DFT results

crystal & symmetry & method & N(E$_F$) [per eV per atom] \\
\hline
Ca$_2$PdCu$_3$P$_4$ & P$\bar{4}$m2, No. 115 & DFT-r2SCAN & 0.37 \\
Pt$_7$CuBi$_2$Sb$_2$ & I4/mmm, No. 139 & DFT-r2SCAN & 0.59 \\
NiRhSi & P4/nmm, No. 129 & DFT-r2SCAN & 0.65 \\
ThFe$_4$Al$_8$ & I4/mmm, No. 139 & DFT-r2SCAN & 0.49 \\
Ca$_2$MgGa$_3$ & Cm, No. 8 & DFT-r2SCAN & 0.30 \\
Sr2Pt4CuGe3 & P-4m2 & DFT-r2SCAN & 0.48 \\
Ba$_2$AuBi$_5$ & I4mm, No. 107 & r2SCAN+rVV10 & 0.54 \\
ScAuGa$_5$ & P4/mmm, No. 123 & DFT-r2SCAN & 0.34 \\
Y$_2$PtCuGa$_4$ & Amm2, No. 38 & DFT-r2SCAN & 0.27 \\
CuAg2In2 & C2/c & DFT-r2SCAN & 0.22 \\
La$_2$FeAl$_3$ & P6$_3$/mmc, No. 194 & DFT-r2SCAN & 0.65 \\
CaNi$_2$Zn$_{10}$ & Fmmm, No. 69 & DFT-r2SCAN & 0.37 \\
Ti$_3$TaC$_2$ & R$\bar{3}$m, No. 166 & DFT-r2SCAN & 0.73 \\
La2Au2Ga & P4/mbm & DFT-r2SCAN & 0.65 \\
TiNbCr4 & F-43m & DFT-r2SCAN & 0.55 \\
Cr$_3$CoRh$_4$ & I4/mmm, No. 139 & DFT-r2SCAN & 0.83 \\
TiMnIr$_2$ & P4/mmm, No. 123 & DFT-r2SCAN & 0.31 \\
Gd$_2$Re$_3$B$_6$ & C2/c, No. 15 & DFT-r2SCAN & 0.36 \\
AuSn$_5$As$_4$ & I4/mmm, No. 139 & DFT-r2SCAN & 0.40 \\
Ti$_2$V$_3$Al$_2$ & C2/m, No. 12 & DFT-r2SCAN & 0.73 \\
Y$_2$MgIn & P4/mmm, No. 123 & DFT-r2SCAN & 0.78 \\
BaPt$_5$Sn$_3$ & Cmcm, No. 63 & DFT-r2SCAN & 0.37 \\
τ-Ni$_{21}$Al$_2$B$_6$ & - & DFT-r2SCAN & 0.53 \\
La$_4$ScTe$_5$ & I4/mmm, No. 139 & r2SCAN+rVV10 & 0.71 \\